First-principles data

Calculations on the band of the bend of OH bonded to Si (mixed with the Si-O stretch of OH bonded to Si; motion of the slab's own bonds; 2 modes per cell) at the reacting site before the step O-H* + SiMe3(NMe2) → O-SiMe3* + HNMe2 on hydroxylated α-cristobalite SiO2(101) (single silanols, 4.9 OH/nm²) (cell area 1.6 nm²) with HSE06-D3(BJ) (remark: not checked against measurements) yield an infrared band strength per cell for out-of-plane polarisation of 1.4 km/mol.
With DFT-PBEsol, we obtain for the band of the rock of CH3 bonded to Si (mixed with the Si-N stretch of NH2 bonded to Si; the highest in wavenumber of 3 such; 3 modes per cell) at the reacting site after the step N-H* + SiMe3Cl → N-SiMe3* + HCl on (0001) surface of β-Si3N4 bearing 6.0 NH2 and 6.0 NH per square nanometer (cell area 1.5 nm²) (remark: not checked against measurements; the product may have lower forms; rough, from few k-points) a per-cell infrared absorption intensity summed over x and y in the surface plane of 310 km/mol.
Calculations on the band of the symmetric C-H stretch of CH3 bonded to Ga (mixed with the symmetric C-H stretch of CH3 bonded to Si; 2 modes per cell) at the reacting site after the step Ga(CH3)3(g) → Ga(CH3)2* + CH3* (at two bonded surface atoms (bare Si and bare Si)) on Si(110) slab with H atoms on the remaining surface sites (cell area 1.3 nm²) with r2SCAN+rVV10 (remark: not checked against measurements; the product may have lower forms) yield an infrared band strength per cell for out-of-plane polarisation of 4.3 km/mol.
Calculations on the band of the rock of SiH2 bonded to two O (mixed with the skeletal bend at SiH2 bonded to two O; one mode per cell) at the reacting site after the step O-H* + O-SiH3* → (O)2SiH2* + H2 (earlier: SiH3(NiPr2) binds at O-H and loses NiPr2 as HNiPr2) on a-InGaZnO4 (6.9 OH/nm²) (cell area 1.2 nm²) with rev-vdW-DF2 (remark: not checked against measurements; one small patch, and a learned potential made the glass; the product may have lower forms) yield an infrared band strength per cell for out-of-plane polarisation of 26 km/mol.